First-principles data

Task: estimate the HSE06 on r2SCAN geometries result for an O atom (bonded to 2 In, 1 Ga and 1 Zn at 1.87 to 2.43 Å) in amorphous InGaZnO4 of low density (5.53 g/cm³) (defect-free, quenched sample 4) (remark: such values missed their lab check; a learned potential made the glass).
Answer: quadrupole coupling C_Q of ¹⁷O -2.86 MHz